First-principles data

compound; case; theory; remark; intensity-weighted mean harmonic frequency [cm-1]
α-cristobalite SiO2(101) with 4.9 single silanols per nm²; "band of the Si-O stretch of OH bonded to Si (mixed with the motion of the slab's own bonds; 2 modes per cell) at the reacting site before the step O-HfCl3* + tBuOH → O-HfCl2(OtBu)* + HCl (earlier: HfCl4 binds at O-H and loses Cl as HCl), 1.6 nm² cell"; PBEsol; such values missed their lab check in r2SCAN+rVV10; 969